Simulation summary

formula, space group, case, method, result
Al6P5As, Pmm2, -, GFN1-xTB (tight binding), softest optical mode frequency at q = 0 (negative if unstable) 68.96 cm⁻¹
Cs2NaIrO6, #225, -, MACE-MPA-0+D3(BJ) (machine-learned potential), softest optical mode frequency at q = 0 (negative if unstable) 80.52 cm⁻¹
Cd5Hg2S6Se, #44, uniaxial strain ε = -1% along [100], PET-OMat-S (machine-learned potential), softest optical mode frequency at q = 0 (negative if unstable) 22.45 cm⁻¹
ordered Ga0.6In0.4P0.8Sb0.2, #8, -, DFT (r2SCAN), softest optical mode frequency at q = 0 (negative if unstable) 55.98 cm⁻¹
ordered In0.6Ga0.4As0.8Sb0.2, #160, pressurized to 3 GPa, DFT (r2SCAN), softest optical mode frequency at q = 0 (negative if unstable) 26.25 cm⁻¹
Ta3ZrW2, P4/mmm, -, HSE12, softest optical mode frequency at q = 0 (negative if unstable) 45.44 cm⁻¹
CaMgSe2, #166, -, PET-OMat-S+D3(BJ) (machine-learned potential), "softest optical mode frequency at q = 0 (negative if unstable) 118.9 cm⁻¹; directionally averaged lattice thermal conductivity κ_L at 300 K 7.640 W/m·K; phonon thermal conductivity κ_ph in the plane normal to c at 300 K 7.147 W/m·K; c-axis κ_lat at 300 K 8.624 W/m·K; mean phonon thermal conductivity κ_ph at 300 K, excluding phonon-isotope scattering 7.979 W/m·K"
NiPtAg2O4, #10, uniaxial strain ε = +1.5% along [010], DFT (r2SCAN), softest optical mode frequency at q = 0 (negative if unstable) 14.48 cm⁻¹